First-principles data

Calculations on lithium manganese silver phosphide (Li2MnAgP2) [P42/mcm] with DFT (r2SCAN) yield a density of 4.01 g/cm³, a signed distance to the hull of all other phases (positive above) of 84 meV atom⁻¹, an atomization energy per atom of 3.17 eV per atom and a Fermi-level density of states of 0.17 per eV per atom.
Calculations on LiCl [P63/mmc] (no spin) with DFT (r2SCAN) yield a density of 2.04 g/cm³ and an atomization energy per atom of 3.45 eV per atom. Experiment gives LiCl (Fm-3m) a density of 2.068 g/cm³ (single crystal, 295 K). Experiment gives LiCl (NaCl type, Fm-3m) a cohesive energy of 3.58 eV per atom.
Calculations on lithium zirconium titanium oxide (Li4ZrTiO6) [C2] with DFT (r2SCAN) yield a density of 3.90 g/cm³, a signed distance to the hull of all other phases (positive above) of 9 meV atom⁻¹ and an atomization energy per atom of 5.72 eV per atom.
With DFT (r2SCAN), we obtain for Cd3MnTe2Se2 [C2] a density of 5.40 g/cm³, a signed distance to the hull of all other phases (positive above) of 31 meV atom⁻¹ and an atomization energy per atom of 2.68 eV per atom.
With DFT-PBE, we obtain for Cs2HfTe3 [C2/m] (no spin) a density of 4.45 g/cm³ and an atomization energy per atom of 3.52 eV per atom.
Calculations on Pd2InBi2 intermetallic [P4/mmm] with DFT (r2SCAN) yield a density of 11.12 g/cm³, a signed distance to the hull of all other phases (positive above) of 31 meV atom⁻¹, an atomization energy per atom of 3.36 eV per atom and a Fermi-level density of states of 0.34 per eV per atom.
Calculations on PdHgSn [F-43m] with DFT (r2SCAN) yield a density of 10.63 g/cm³, an atomization energy per atom of 2.82 eV per atom and a Fermi-level density of states of 0.443 per eV per atom.
With DFT (r2SCAN), we obtain for LiLaSb2 [P4/nmm] a density of 6.00 g/cm³, a signed distance to the hull of all other phases (positive above) of -28 meV atom⁻¹, an atomization energy per atom of 3.71 eV per atom and a Fermi-level density of states of 0.18 per eV per atom.
Calculations on LuBi2O4Br [P4/mmm] with DFT (r2SCAN) yield a density of 8.94 g/cm³, a signed distance to the hull of all other phases (positive above) of -49 meV atom⁻¹ and an atomization energy per atom of 4.85 eV per atom.
Calculations on ZrCo4Al8 intermetallic [I4/mmm] with DFT (r2SCAN) yield a density of 5.12 g/cm³, a signed distance to the hull of all other phases (positive above) of 48 meV atom⁻¹, an atomization energy per atom of 4.57 eV per atom and a Fermi-level density of states of 0.49 per eV per atom.
With r2SCAN+D4, we obtain for α-P4S4 a density of 2.23 g/cm³ and a signed distance to the hull of all other phases (positive above) of 26 meV atom⁻¹. In the lab, P4S4 (C2/c) shows a density of 2.22 g/cm³ (α).
With DFT-PBE, we obtain for ScPtIn intermetallic [P-62m] a density of 9.91 g/cm³, a signed distance to the hull of all other phases (positive above) of -37 meV atom⁻¹, an atomization energy per atom of 4.90 eV per atom and a Fermi-level density of states of 0.83 per eV per atom.
With DFT-PBE, we obtain for Ca2MgGe2 [P4/mbm] a density of 3.39 g/cm³, an atomization energy per atom of 3.09 eV per atom and a Fermi-level density of states of 0.65 per eV per atom.
Calculations on KCa(CO3)F [P-6m2] with DFT (r2SCAN) yield a density of 2.64 g/cm³, a signed distance to the hull of all other phases (positive above) of 0 meV atom⁻¹ and an atomization energy per atom of 5.47 eV per atom.
Calculations on rhombohedral BiFeO3 [R3c] with DFT-PBE yield a density of 8.12 g/cm³, a signed distance to the hull of all other phases (positive above) of 22 meV atom⁻¹ and an atomization energy per atom of 4.58 eV per atom. When BiFeO3 (R3c) is measured, the density is 8.33 g/cm³ (rhombohedral R3c, powder, X-ray density, XRD Rietveld).
Calculations on Ba(OH)2·H2O [Pnn2] with r2SCAN+rVV10 yield a density of 3.84 g/cm³ and an atomization energy per atom of 4.13 eV per atom. Measurements on Ba(OH)2(H2O) (phase not stated) find a density of 3.743 g/cm³ (powder, relative density).
Calculations on LuMnAl intermetallic [P4122] with DFT-PBE yield a density of 8.01 g/cm³, a signed distance to the hull of all other phases (positive above) of -17 meV atom⁻¹, an atomization energy per atom of 4.13 eV per atom and a Fermi-level density of states of 0.74 per eV per atom.
Calculations on CoThI6 [R-3] with r2SCAN+U+rVV10 yield a density of 5.67 g/cm³ and a signed distance to the hull of all other phases (positive above) of 79 meV atom⁻¹.
With DFT (r2SCAN), we obtain for rubidium lithium telluride (RbLiTe) [P63/mmc] a density of 3.55 g/cm³, a signed distance to the hull of all other phases (positive above) of 38 meV atom⁻¹ and an atomization energy per atom of 2.75 eV per atom.
Calculations on titanium manganese antimonide (TiMnSb2) [P-3m1] with DFT-PBE yield a density of 6.77 g/cm³, a signed distance to the hull of all other phases (positive above) of 70 meV atom⁻¹, an atomization energy per atom of 3.87 eV per atom and a Fermi-level density of states of 0.75 per eV per atom.
Calculations on WMnP2 [P63/mmc] with DFT (r2SCAN) yield a density of 8.94 g/cm³, a signed distance to the hull of all other phases (positive above) of -23 meV atom⁻¹, an atomization energy per atom of 5.01 eV per atom and a Fermi-level density of states of 0.43 per eV per atom.
Calculations on magnesium platinum germanide (Mg2PtGe) [P63/mmc] with r2SCAN+rVV10 yield a density of 7.40 g/cm³, a signed distance to the hull of all other phases (positive above) of 210 meV atom⁻¹, an atomization energy per atom of 3.84 eV per atom and a Fermi-level density of states of 0.252 per eV per atom.
Calculations on lead manganese thorium oxide (PbMn2ThO6) [Pmc21] with PBE+U yield a density of 8.36 g/cm³ and a Fermi-level density of states of 0.14 per eV per atom.
With r2SCAN+rVV10, we obtain for mercury zinc chloride (HgZn2Cl6) [C222] a density of 3.95 g/cm³ and an atomization energy per atom of 2.53 eV per atom.